Y2MgSnO6 (space group R3) by r2SCAN -> elastic constant (C15) 2.2 GPa
orthorhombic Y3ZrP4 (space group Cmmm) by r2SCAN -> elastic constant (C44) 56.2 GPa, elastic constant (C55) 104 GPa, elastic constant (C66) 56.9 GPa
triclinic C9H9Cl3 (space group P-1) by r2SCAN+rVV10 -> elastic constant (C44) 11.2 GPa, elastic constant (C55) 6.1 GPa, elastic constant (C66) 2.3 GPa, elastic constant (C14) -0.8 GPa, elastic constant (C15) 3.4 GPa, elastic constant (C16) 0.8 GPa
orthorhombic Ti6Pd5Al (space group Immm) by r2SCAN -> elastic constant (C44) 81.2 GPa, elastic constant (C55) 88.8 GPa, elastic constant (C66) 82.6 GPa